{"compound": "Ag2PdH4", "space_group": "I4/mmm", "method": "DFT-PBE", "ΔHf [eV per atom]": 0.18}